Y4Al4Ge3Si (Amm2), +2% biaxial strain in the (001) plane by PBEsol -> DOS within ~0.4 eV of E$_F$ 0.316 states/eV per atom, strain energy 8.330 meV/atom, average in-plane stress (tensile positive) 3.362 GPa
NbMo$_3$Se$_8$ (P-6m2) by r2SCAN -> DOS within ~0.4 eV of E$_F$ 0.205 states/eV per atom
AlB$_2$Sb$_3$ (Cmcm) by r2SCAN+rVV10 (remark: doubtful) -> DOS within ~0.4 eV of E$_F$ 0.263 states/eV per atom
ordered Ta$_{0.25}$Nb$_{0.75}$P (Pmm2) by r2SCAN -> DOS within ~0.4 eV of E$_F$ 0.510 states/eV per atom
Ta$_2$Ru$_2$Ni$_3$Si$_8$ (R3m), (0001) plane strained biaxially by +1.5%, remaining dimensions unchanged by PBEsol -> DOS within ~0.4 eV of E$_F$ 0.484 states/eV per atom, strain energy 6.509 meV/atom, average in-plane stress (tensile positive) 4.696 GPa
Ta$_2$Re$_2$SeTe$_7$ (P3m1) by optB88-vdW -> DOS within ~0.4 eV of E$_F$ 0.683 states/eV per atom
Co$_3$Ni$_2$Si$_{10}$ (C2/m), +2% uniaxial deformation along [001] by r2SCAN -> DOS within ~0.4 eV of E$_F$ 0.202 states/eV per atom, strain energy 4.629 meV/atom, uniaxial stress (+ tensile, − compressive) 5.742 GPa
ζ-Fe2N-type tungsten hemicarbide by PBE -> DOS within ~0.4 eV of E$_F$ 0.491 states/eV per atom